DFT results

DFT (r2SCAN) predicts that BaGePt2Si (space group P4/nmm) has a principal component of the electric field gradient at the barium site of 4.16 ×10²¹ V/m², a Ba quadrupolar asymmetry parameter η_Q of 0.00, a magnitude of the Ba quadrupole coupling constant of 23.7 MHz, a highest pure quadrupole resonance frequency of barium of 11.9 MHz, a principal component of the electric field gradient at the germanium site of -8.77 ×10²¹ V/m² and a Ge quadrupolar asymmetry parameter η_Q of 0.00.
DFT (r2SCAN) gives Bi6O16TiV2 (space group C2) a principal component of the electric field gradient at the titanium site of -7.65 ×10²¹ V/m², a Ti quadrupolar asymmetry parameter η_Q of 0.13, a magnitude of the Ti quadrupole coupling constant of 45.7 MHz, a highest pure quadrupole resonance frequency of titanium of 9.77 MHz, a principal component of the electric field gradient at the vanadium site of -3.59 ×10²¹ V/m² and a V quadrupolar asymmetry parameter η_Q of 0.88.